Calculated properties

formula; space group; method; bulk modulus B_0 [GPa]
Sc8As4PS3; #166; r2SCAN; 97